Simulation summary

According to r2SCAN with HSE06's shift, glassy Te0.57Ge0.24In0.19 (remark: a learned potential made the glass; this method failed a lab check: Tauc gap, between like materials) has a calculated Tauc gap of 0.508 eV. At the r2SCAN with HSE06's shift level, glassy Ti0.38La0.35Hf0.27O1.82 (remark: a learned potential made the glass) shows a calculated Tauc gap of 4.39 eV and a n(633 nm) of 2.153. At the r2SCAN with HSE06's shift level, glassy hafnium scandium zirconium oxynitride (Hf0.64Sc0.28Zr0.08O1.307N0.369) (remark: a learned potential made the glass) shows a calculated Tauc gap of 3.63 eV and a n(633 nm) of 2.281. At the r2SCAN with HSE06's shift level, amorphous Ta48Al27Hf25 oxide (remark: a learned potential made the glass) shows a calculated Tauc gap of 4.83 eV and a n(633 nm) of 2.019.